First-principles data

crystal  space group  theory  remark  ΔHf [eV per atom]  observed
ordered Sn0.5Ge0.5Te  R3m  GGA-PBE  doubtful: it includes the strain energy of another functional's geometry  -0.15  -
ZrSiO4  P312  MACE-MPA-0+D3(BJ) (machine-learned potential)  -  -3.04  ZrSiO4 (phase not stated): formation enthalpy -2023.8 kJ/mol, or -3.4959 eV/atom (298 K)